First-principles data

Fe (R-3m), (0001) surface, 3.9 Å film by EAM (force field) → surface energy per unit area 1.42 J/m^2 [expt.: Fe (Im-3m): mean surface energy = 2.1 J/m² (generally measured just below the melting point)]
ScCu2Al (Fm-3m, no. 225), (1 1 0) surface, 8.7 Å film by PBEsol → surface energy per unit area 1.66 J/m^2
HfIrSn (F-43m), (110) surface, 11.1 Å film by PET-OMat-S (machine-learned potential) → surface energy per unit area 1.29 J/m^2
Zr5Zn (P4/mmm, no. 123), (1 1 0) surface, 4.5 Å film by PBEsol → surface energy per unit area 1.58 J/m^2
BaCu4P2 (R-3m), (10-11) surface, 3.4 Å film by PET-MAD-S 1.6 (machine-learned potential) → surface energy per unit area 1.11 J/m^2
Sc2Cu2Sn (Cmmm), (110) surface, 15.8 Å film by vdW-DF3-opt1 (remark: doubtful: it includes the strain energy of another functional's geometry) → surface energy per unit area 1.64 J/m^2
Sr4SnP (P4/mmm), (101) surface, 13.1 Å film by HSE12 (remark: doubtful: it includes the strain energy of another functional's geometry) → surface energy per unit area 0.42 J/m^2
MgZr3N4 (I4/mmm, no. 139), (1 0 0) surface, 6.8 Å film by HSE06 (remark: doubtful: it includes the strain energy of another functional's geometry) → surface energy per unit area 1.43 J/m^2
PtAgCu2 (R-3m, no. 166), (11-20) surface, 4.1 Å film by BEEF-vdW (remark: doubtful: it includes the strain energy of another functional's geometry) → surface energy per unit area 1.37 J/m^2
SrAgGe3 (I4mm, no. 107), (1 0 0) surface, 9.1 Å film by PBEsol+D3(BJ) (remark: doubtful: it includes the strain energy of another functional's geometry) → surface energy per unit area 1.00 J/m^2
Zr2AuAg (I4/mmm, no. 139), (1 0 0) surface, 4.2 Å film by EAM (force field) → surface energy per unit area 1.36 J/m^2
Ir5Rh4 (I4/mmm), (100) surface, 12.1 Å film by PET-MAD-S 1.6 (machine-learned potential) → surface energy per unit area 2.62 J/m^2